Simulation summary

Crystal  Space group  Theory  B_0 [GPa]
TiAg2Cs2Te4  C222  MACE-MPA-0 (machine-learned potential)  14